{"formula": "α-Al2O3", "case": "Y–Zr complex (YAl–ZrAl), charge 0, spin 1/2, about C3 symmetry, nucleus: Zr with 6 O at 2.05 to 2.16 Å, part of the defect and with the most spin", "xc": "PBEsol on HSE06 geometries", "integrated spin magnetization in the atom's Voronoi volume [electrons]": 0.540}
{"formula": "amorphous-phase Ta3N5", "case": "one H2 molecule, at the minimum-energy site of one simulation cell, centre 2.48 Å from the closest atom of the guest-free glass, closest contact H···N = 2.41 Å", "xc": "PBE0-D3(BJ) on r²SCAN+rVV10 geometries", "remark": "not checked against measurements; a learned potential made the glass; for the intact gas, which may also react with the glass", "solution energy E_sol (gas-phase reference, negative = bound) [eV]": 0.12}
{"formula": "the reaction Ir(EtCp)(chd)(g) → Ir(s) + cyclo[C(CHCH3)CHCHCHCH](g) + C6H6(g) + 3/2 H2(g)", "case": "chd: 1,3-cyclohexadiene", "xc": "optB88-vdW//rev-vdW-DF2", "remark": "this method missed its lab check, putting depositions too far uphill", "ZPE-uncorrected reaction energy (electronic energies only) [eV]": 0.30, "reaction free energy ΔG(T = 200 °C, p_i = 1 bar for each gas) [eV]": -1.86, "reaction free energy ΔG(T = 300 °C, p_i = 1 bar for each gas) [eV]": -2.23, "reaction free energy ΔG(T = 400 °C, p_i = 1 bar for each gas) [eV]": -2.60}
{"formula": "rock salt AlN with Mg on 12.5% of the cation sites and W on 4.17% of the cation sites", "case": "stress-free, one quasi-random Al40Mg6W2N48 cell", "xc": "r²SCAN+rVV10", "remark": "not checked against measurements", "lattice parameter a [Å]": 4.088}
{"formula": "monoclinic ZrO2", "sg": "P2_1/c", "case": "Hf–O complex (Hf(Zr)–O(i)), charge +1, spin 1/2, about C1 symmetry, nucleus: Zr with 8 O at 2.10 to 2.30 Å, 2.19 Å from the atom with the most spin", "xc": "DD-PBE0 on HSE06 geometries", "remark": "this charge is never the stable one", "integrated spin magnetization in the atom's Voronoi volume [electrons]": -0.013}
{"formula": "bare GaN(10-10)", "case": "band of the rock of CH3 bonded to Si (mixed with the antisymmetric Si-C stretch of CH3 bonded to Si; the 2nd highest in wavenumber of 3 such; one mode per cell) at the reacting site after the step SiMe3(NMe2) → SiMe3* + NMe2*, simulation cell of 1.0 nm²", "xc": "DFT (PBEsol)", "remark": "not checked against measurements; the product may have lower forms; rough, from few k-points", "IR band intensity per simulation cell (sum over both field directions parallel to the surface) [km/mol]": 53}
{"formula": "CuI* → Cu* + I* on θ-CuAl2(001) (Al-terminated) with 3.4 CH3CH(CH2)CH3/nm² preadsorbed", "case": "A = 1.46 nm²", "xc": "rev-vdW-DF2", "remark": "this method puts whole depositions too far uphill; the surface itself rearranges", "Δ_rE for separately adsorbed species [eV]": -0.37}
{"formula": "amorphous mixed oxide of indium, gallium and zinc in the atomic proportions 1:1:4", "case": "O atom (bonded to 2 In and 2 Zn; 3.00 Å from the defect) at interstitial H (charge -1; as H on metal; nearest metals Zn at 1.7 Å, In at 2.0 Å, Zn at 2.8 Å, In at 3.3 Å and Zn at 3.4 Å)", "xc": "r2SCAN meta-GGA", "remark": "such values missed their lab check; a learned potential made the glass; usually not the lowest form at this charge", "nuclear quadrupole coupling constant C_Q of ¹⁷O [MHz]": 3.26, "quadrupolar asymmetry": 0.56}
{"formula": "nickel at the coincidence-lattice interface of rhodium (111) with the (0001) face of β-phase Si3N4", "case": "1 solute per 1.56 nm², 25:3 surface unit cell match, twist angle 30°, Si3N4 strain 2% and 2%", "xc": "DFT (PBEsol)", "remark": "the same calculation in r2SCAN missed its lab check; an idealized interface, with no sites tried inside the Si3N4; the fracture surfaces are metastable; includes a transfer of charge that parted faces wouldn't have", "free-surface minus interface segregation energy per solute atom (Rice-Wang, negative = embrittling), with the solute on the Si3N4 fracture surface [eV]": 0.89}
{"formula": "the reaction CH2C(O)CHCCCH* → CH2C(O)CHCC* + CH* on Rh(100)", "xc": "harmonic transition-state theory on rev-vdW-DF2", "remark": "this method missed its lab check on barriers", "log10(k_f/s⁻¹) at 200 °C": 4.7, "log10(k_f/s⁻¹) at 300 °C": 6.1, "log10(k_f/s⁻¹) at 400 °C": 7.1, "log10 of the backward rate constant in site⁻¹ s⁻¹ at 300 °C and unit coverages": -0.3}
{"formula": "clean NiSi(010) (Pnma setting, b the shortest axis)", "case": "surface Si atom (bonded to 4 Ni and Si, and to N of the adsorbate; 0.1 Å above the adsorbate-free surface's top heavy atom; one of 2 alike) beside intact adsorbed Zr(NMe2)4, areal coverage of 0.44 per square nanometer", "xc": "PBEsol ΔSCF on r²SCAN+rVV10 geometries", "remark": "its lab check passed, but had no case like this; the thin slab distorts; the surface is metastable, as it has a lower form; partly dissociated, with a bond stretched by over 18%", "Si 2p3/2 binding energy (referenced to the Fermi level, calibrated to one measured line) [eV]": 99.83, "Si 2p3/2 chemical shift referenced to the substrate's own Si 2p3/2 line [eV]": 0.06}
{"formula": "p(2×2)-reconstructed clean Si(100) with buckled dimers", "case": "one impact of a neutral 50 eV Ne atom, incident at 90° to the surface plane, undeflected path 1.79 and 0.84 Å from Si atoms at the top and 1.4 Å below it, respectively, target temperature 0 K, depth increasing inward from the highest host atom", "xc": "r²SCAN molecular dynamics", "remark": "one trajectory, not a mean", "projectile depth in the 17.9 fs snapshot [Å]": 0.84, "projectile depth in the 19.4 fs snapshot [Å]": 1.08, "projectile depth in the 47.3 fs snapshot [Å]": 2.66, "projectile depth in the 101.3 fs snapshot [Å]": 5.21, "projectile depth in the 299.3 fs snapshot [Å]": 3.40, "projectile depth in the 542.3 fs snapshot [Å]": 3.46}
{"formula": "the reaction Zr(CH3O)* + H* → Zr* + CH3OH* on Si-terminated ZrSi2(021) (axes c < a < b)", "xc": "RPBE//rev-vdW-DF2", "remark": "this method puts whole depositions too far uphill", "Δ_rE for separately adsorbed species [eV]": 2.08}
{"formula": "Al2 Pt1", "sg": "Fm-3m", "case": "vacancy-mediated K diffusion, Al-site species + V_Al pair, chemical-potential range cut off by elemental precipitation or spontaneous vacancies, stability against other compounds not imposed", "xc": "optB86b-vdW on r²SCAN geometries", "remark": "the same calculation in r2SCAN missed its lab check; diffusion in real samples may be far faster", "activation energy for diffusion including vacancy formation in the platinum-rich limit [eV]": 1.23, "activation energy for diffusion including vacancy formation in the aluminum-rich limit [eV]": 2.56}
{"formula": "amorphous In-Zn oxide (In:Zn = 1:1)", "case": "Zn atom (bonded to 4 O; 2.97 Å from the defect) at an O vacancy with one H 4.6 Å away (charge -1; as H on metal; the missing O was bonded to 3 In and 1 Zn; the metals nearest to the vacant site are In at 1.7 Å, In at 2.3 Å, In at 2.5 Å, In at 2.5 Å and Zn at 3.5 Å)", "xc": "r2SCAN meta-GGA", "remark": "not checked against measurements; a learned potential made the glass; it may ionize in a larger cell; metals trap two of the electrons, and in HSE06 such forms are almost never as stable as charge +1; without the cell's charged background, about 0.2 eV higher per unit of positive charge; with the core hole its sign may differ", "initial-state ΔBE(Zn 1s) vs. the Zn mean in the defect-free film [eV]": -0.20, "Zn 1s binding energy shift without final-state effects, relative to the same atom in the absence of the defect [eV]": 0.07}
{"formula": "dissociation of adsorbed SiHCl3 into adsorbed SiCl3 and H on the O-covered, Si-terminated Mo3Si(110) surface (16.3 O nm⁻²)", "case": "A = 1.35 nm²", "xc": "RPBE//rev-vdW-DF2", "remark": "the surface itself rearranges; counts from the reactant's rearranged layer; the top may be too high, as its layer is in a higher form than the reactant's; the search may have missed a lower arrangement of the layer; may include a further rebuilding of the surface; only an estimate, as no saddle converged; it binds differently on the clean surface; the clean surface's value is doubtful", "ΔE_a,app (covered − clean), with gas-phase reference states [eV]": 1.39}
{"formula": "AlN(0001)-2x2 (clean, with Al adatoms)", "case": "reaction Si2H6(g) → SiH3* + SiH3* (dissociative adsorption; SiH3 goes to the Al adatom and SiH3 to the Al rest atom) at an adatom and the nearest rest atom (bare Al and bare Al), simulation cell of area 1.00 nm²", "xc": "RPBE//r²SCAN+rVV10", "remark": "not checked against measurements; one fragment hasn't reached its own site; other bonds change too; the product isn't quite the equation's", "final-state energy referenced to the separated reactants [eV]": -1.13}
{"formula": "amorphous In-Ga oxide (In:Ga = 1:1)", "case": "H atom (neighbours Ga at 1.73 Å (which has 4 O), Ga at 1.75 Å (3 O); nearest O at 2.48 and 2.58 Å) at an O vacancy holding two H (charge +2; as one H on metal and a hydroxyl; the missing O was bonded to 3 Ga; nearest metals Ga at 1.9 Å, Ga at 2.0 Å, Ga at 2.4 Å, In at 3.3 Å and Ga at 3.3 Å)", "xc": "HSE06 on r²SCAN geometries", "remark": "such values missed their lab check, which had only other elements; a learned potential made the glass", "quadrupolar coupling C_Q(²H) [MHz]": 0.079, "quadrupolar asymmetry": 0.16}
{"formula": "HF attack on a Zr(OH)3-OZr(OH)3 cluster representing ZrO2 with Zr–O bond rupture in aqueous medium", "case": "1 more explicit water molecule(s), etchant 1 M, mechanism in which the metal first takes up the new group", "xc": "r²SCAN-D4/SMD//B3LYP-D4", "remark": "this method missed its lab check; rough, as its top isn't a saddle; the metal has fewer neighbors than in many solids, so may react far more easily than its film; the metal may hold too few waters; ωB97M-V's barriers on metals are below measured ones; forms with a further bridge, which can be much lower, were left out", "Gibbs free energy barrier at 25 °C (largest rise from the reactants or any preceding minimum) [kJ mol⁻¹]": 55.2, "decadic logarithm of the Eyring–Polanyi rate per bond in s⁻¹ at 25 °C with etchant at 1 mol dm⁻³": 3.1}
{"formula": "clean GaAs(110)", "case": "F atom (bonded to C; 2.3 Å above the adsorbate-free surface's top heavy atom; one of 3 alike) of intact adsorbed hexafluoroacetylacetone (enol), areal coverage of 0.74 per square nanometer", "xc": "HSE06 ΔSCF on r²SCAN+rVV10 geometries", "remark": "not checked against measurements", "F 1s binding energy shift with respect to F bonded to C in Hhfac vapor, average of 3 like atoms [eV]": -1.93}
{"formula": "m-HfO2(-111) fluorinated to 18.3 F atoms/nm²", "case": "one impact of a neutral 25 eV Ar atom, incident at 55° from the normal, on a line that passes 1.85 Å from F 1.2 Å above the top and 0.91 Å from F 0.9 Å above the top, slab at 0 K", "xc": "r²SCAN molecular dynamics", "remark": "one trajectory, not a mean", "maximum depth d_max of Ar below the topmost host atom (negative above it) [Å]": -2.21, "minimum projectile–F distance along the trajectory [Å]": 1.73, "minimum projectile–Hf distance along the trajectory [Å]": 2.44, "minimum projectile–O distance along the trajectory [Å]": 2.81}
{"formula": "amorphous In-Ga-Zn oxide (In:Ga:Zn = 1:4:1)", "case": "H atom (of a hydroxyl; nearest O at 0.963 and 2.13 Å; its O has Ga at 2.03 Å (which has 5 O), In at 2.22 Å (6 O), In at 2.23 Å (5 O)) at interstitial H (charge +1; as a hydroxyl; nearest metals Zn at 2.4 Å, Ga at 2.5 Å, Ga at 2.5 Å, In at 2.7 Å and In at 2.8 Å)", "xc": "r2SCAN meta-GGA", "remark": "such values missed their lab check, which had only other elements; a learned potential made the glass", "quadrupolar coupling C_Q(²H) [MHz]": 0.303, "quadrupolar asymmetry": 0.03}
{"formula": "P at the Σ5 symmetric tilt GB in bcc W with boundary plane (210) and tilt axis [001]", "case": "substituted for W, areal solute concentration 1.11 atoms/nm²", "xc": "PBEsol + Landauer transport", "remark": "the same calculation in r2SCAN missed its lab check on pure metals' clean boundaries; the functionals differ widely on the added resistance; may not be converged", "excess specific resistance relative to the clean boundary [fΩ m²]": 0, "specific resistance (resistance × area) [fΩ m²]": 1.33, "average electron reflection coefficient [%]": 55.5, "Landauer conductance per unit cross-sectional area [×10¹⁵ S/m²]": 0.4162}
{"formula": "aqueous-phase oxidation of Cd(OH)(H2O)2-SH (a model cluster for CdS) with H2O2 at the Cd-S bond", "case": "extra explicit H2O: 3, etchant: 1 mol/L, reaction type: multistep oxidation", "xc": "PBE0-D3(BJ)/SMD//B3LYP-D4", "remark": "this method missed its lab check; includes the metal's uptake of water; the metal may hold too few waters", "G_rel of the reactant complex (RC) at 25 °C, with the infinitely separated reactants set to zero [kJ mol⁻¹]": -12.7, "Gibbs energy of the first transition state relative to the separated reactants (Cd-O forms and Cd-O breaks, 25 °C) [kJ/mol]": 18.0, "intermediate free energy referenced to the free reactants (bond not yet broken, entering group other than water bonded to the metal, 25 °C) [kJ mol⁻¹]": -4.6, "TS2 free energy at 25 °C referenced to infinitely separated reactants (S-O bond making, Cd-S and O-O bond breaking, H transfer) [kJ mol⁻¹]": 105.1, "relative free energy of the product complex (PC) at 25 °C, with the sum of the isolated reactants set to zero [kJ mol⁻¹]": -141.3}